Computed values

r2SCAN+rVV10 predicts that a shorted Hf₀.₅Zr₀.₅O₂-based FeCAP (Pca21 phase, (111) orientation) with Ir(111) electrodes (6 cation planes thick, ordered alloy, fcc Ir strained to fit the film, abrupt single-domain model, polarization counted from cubic fluorite, polarized from bottom to top, with one O vacancy just under cation plane 2 from the bottom (by its place in the cubic fluorite), on a site that is threefold in the bulk, one per 45 Å², neutral cell, planes counted from the interface that the polarization points away from) (remark: not checked against measurements; the defect may be spread over several sites) has a layer-averaged cation Bader charge (cation layer 1) of 2.54 e, a layer-averaged cation Bader charge (cation layer 2) of 2.65 e, a layer-averaged cation Bader charge (cation layer 3) of 2.67 e, a layer-averaged cation Bader charge (cation layer 4) of 2.67 e, a layer-averaged cation Bader charge (cation layer 5) of 2.67 e and a layer-averaged cation Bader charge (cation layer 6) of 2.55 e.
r2SCAN+rVV10 gives the Rh(111)/wz-Al₀.₆₇Sc₀.₃₃N(0001)/Rh(111) heterostructure under short-circuit conditions (8 cation planes thick, ordered alloy with zigzag chains of the rarer cation, fcc Rh strained to fit the film, abrupt single-domain model, polarized from bottom to top, with one N moved from the film's outermost layer into the electrode at the top interface, one per 83 Å², neutral cell, planes counted from the interface that the polarization points away from) (remark: not checked against measurements) a layer-averaged cation Bader charge (cation layer 1) of 2.21 e, a layer-averaged cation Bader charge (cation layer 2) of 2.23 e, a layer-averaged cation Bader charge (cation layer 3) of 2.23 e, a layer-averaged cation Bader charge (cation layer 4) of 2.23 e, a layer-averaged cation Bader charge (cation layer 5) of 2.23 e and a layer-averaged cation Bader charge (cation layer 6) of 2.22 e.
r2SCAN+rVV10 gives (001)-oriented polar orthorhombic Hf₀.₅Zr₀.₅O₂ (space group Pca2_1) between short-circuited titanium-terminated TiN(111) electrodes (8 cation planes thick, ordered alloy, rock-salt TiN strained to fit the film, abrupt single-domain model, polarization counted from cubic fluorite, polarized from bottom to top, with one added O atom between cation planes 5 and 6 from the bottom, one per 79 Å², neutral cell, planes counted from the interface that the polarization points away from) (remark: not checked against measurements; the added atom left the layer that it was put in; the film became distorted at an interface) a layer-averaged cation Bader charge (cation layer 1) of 2.19 e, a layer-averaged cation Bader charge (cation layer 2) of 2.67 e, a layer-averaged cation Bader charge (cation layer 3) of 2.67 e, a layer-averaged cation Bader charge (cation layer 4) of 2.67 e, a layer-averaged cation Bader charge (cation layer 5) of 2.67 e and a layer-averaged cation Bader charge (cation layer 6) of 2.66 e.
r2SCAN+rVV10 predicts that a shorted MIM structure of (001)-oriented P4mm PbZr₀.₅Ti₀.₅O₃ with (101)-oriented, oxygen-terminated IrO₂ plates (11 cation planes thick, ending in PbO, ordered alloy, rutile IrO2 strained to fit the film, single domain, planes counted from the interface that the polarization points away from) (remark: not checked against measurements; the electrode is strained by up to 5.9%; an interface reacted) has a layer-averaged cation Bader charge (cation layer 1) of 1.55 e, a layer-averaged cation Bader charge (cation layer 2) of 2.43 e, a layer-averaged cation Bader charge (cation layer 3) of 1.41 e, a layer-averaged cation Bader charge (cation layer 4) of 2.45 e, a layer-averaged cation Bader charge (cation layer 5) of 1.40 e and a layer-averaged cation Bader charge (cation layer 6) of 2.46 e.
r2SCAN+rVV10 predicts that a shorted capacitor of wurtzite Al0.67Sc0.33N (0001) between Pt(111) electrodes (8 cation planes thick, ordered alloy with zigzag chains of the rarer cation, fcc Pt strained to fit the film, single domain, with In in place of all the outermost cations at its top interface, polarized away from the top interface, planes counted from the interface that the polarization points away from) (remark: not checked against measurements; an interface reacted) has a layer-averaged cation Bader charge (cation layer 1) of 1.25 e, a layer-averaged cation Bader charge (cation layer 2) of 2.24 e, a layer-averaged cation Bader charge (cation layer 3) of 2.23 e, a layer-averaged cation Bader charge (cation layer 4) of 2.23 e, a layer-averaged cation Bader charge (cation layer 5) of 2.23 e and a layer-averaged cation Bader charge (cation layer 6) of 2.23 e.
r2SCAN+rVV10 gives a shorted capacitor of polar (Pca21) HfO2 (001) between W(110) electrodes (8 cation planes thick, bcc W strained to fit the film, abrupt single-domain model, polarization counted from cubic fluorite, with 1/2 O added and 1/2 H added for each outermost cation at its top interface, polarized away from the top interface, planes counted from the interface that the polarization points away from) (remark: not checked against measurements) a layer-averaged cation Bader charge (cation layer 1) of 2.61 e, a layer-averaged cation Bader charge (cation layer 2) of 2.65 e, a layer-averaged cation Bader charge (cation layer 3) of 2.65 e, a layer-averaged cation Bader charge (cation layer 4) of 2.65 e, a layer-averaged cation Bader charge (cation layer 5) of 2.66 e and a layer-averaged cation Bader charge (cation layer 6) of 2.66 e.
r2SCAN+rVV10 predicts that a shorted thin-film capacitor of wurtzite-structured AlN(0001) with Ni-terminated NiSi₂(001) as top and bottom electrodes (8 cation planes thick, fluorite-type NiSi2 strained to fit the film, abrupt single-domain model, polarized from bottom to top, with one N vacancy in the outermost layer at the bottom interface, one per 75 Å², neutral cell, planes counted from the interface that the polarization points away from) (remark: not checked against measurements; an electrode reconstructed) has a layer-averaged cation Bader charge (cation layer 1) of 2.33 e, a layer-averaged cation Bader charge (cation layer 2) of 2.39 e, a layer-averaged cation Bader charge (cation layer 3) of 2.40 e, a layer-averaged cation Bader charge (cation layer 4) of 2.39 e, a layer-averaged cation Bader charge (cation layer 5) of 2.40 e and a layer-averaged cation Bader charge (cation layer 6) of 2.40 e.
r2SCAN+rVV10 gives a shorted capacitor of wurtzite GaN (0001) between SrO-ended SrNbO3(001) electrodes (8 cation planes thick, cubic perovskite SrNbO3 strained to fit the film, abrupt single-domain model, planes counted from the interface that the polarization points away from) (remark: not checked against measurements; an electrode reconstructed) a layer-averaged cation Bader charge (cation layer 1) of 1.56 e, a layer-averaged cation Bader charge (cation layer 2) of 1.62 e, a layer-averaged cation Bader charge (cation layer 3) of 1.62 e, a layer-averaged cation Bader charge (cation layer 4) of 1.62 e, a layer-averaged cation Bader charge (cation layer 5) of 1.62 e and a layer-averaged cation Bader charge (cation layer 6) of 1.62 e.